Formula & Space group & System & Functional & Remark & Result \\
\hline
SrAcMnFeO6 & F-43m & transition: Curie & r²SCAN+U fit to orders, Monte Carlo & - & Curie temperature T_C by total-energy mapping 175 K \\
Hg2MnI6 & P2/c & - & r²SCAN+U+rVV10 & - & magnetization M 0.00 μB per atom \\
Zr-Ti-Rh compound Zr3Ti2Rh3 & P63/mcm & - & DFT (r2SCAN) & the magnetic order is undecided & highest magnetic moment on any atom 0.37 μ_B; μ_0M 0.09 T; abs(P(E_F)) 1 %; ferromagnetic stabilization energy relative to the lowest competing magnetic order 1 meV per magnetic atom \\
Sr(N3)Br & P21/m & - & hybrid DFT (HSE06) & - & theoretical minimum direct band gap 5.29 eV; crystal density 3.76 g/cm³; E_hull (compound itself excluded from the hull) 85 meV atom⁻¹ \\
TlCr3O8 & C2/m & - & r²SCAN+U & - & formation energy per atom -1.77 eV atom⁻¹ \\
CsCl-type osmium monosilicide & - & - & r²SCAN+rVV10 & - & modulus of rigidity (G) 147 GPa; elastic modulus 383 GPa \\
NaSr2GdTe4 (sodium strontium gadolinium telluride) & I4/mmm & - & r²SCAN+rVV10 & - & highest magnetic moment on any atom 7.03 μ_B; μ_0M 0.00 T; ferromagnetic stabilization energy relative to the lowest competing magnetic order -5 meV per magnetic atom \\
shortite Na2Ca2(CO3)3 & - & - & hybrid DFT (HSE06) & - & formation energy per atom -2.15 eV atom⁻¹ \\
SrLu2O4 (strontium lutetium oxide) & Cmcm & - & PBE0 & - & PBE0 band gap 5.44 eV \\
inverse trirutile Cr2WO6 & P42/mnm & - & DFT (r2SCAN) & - & modulus of rigidity (G) 114 GPa; elastic modulus 295 GPa \\
YCo2H4 & I41/a & - & DFT (r2SCAN) & - & crystal density 6.07 g/cm³; E_hull (compound itself excluded from the hull) 222 meV atom⁻¹; cohesive energy per atom 3.51 eV atom⁻¹; density of states at the Fermi level 0.31 per eV per atom \\
Fe3O2F5 & C2 & - & r²SCAN+U & - & average volume per atom 11.3 Å3/atom \\